a parallel bilayer of H-WTe2 on GaS with its upper layer shifted 5/12 of the cell's long diagonal from AbbA AbA stacking, sites lettered from the bottom, anions in capitals, strained to a common lattice, AbbA BcB is at 1/3; r2SCAN+rVV10 (remark: not checked against measurements); energy relative to AbbA BcB stacking 5.76 meV per unit cell; van der Waals gap (distance between facing atomic planes) 3.501 Å; potential step (top vacuum minus bottom vacuum) -32.6 mV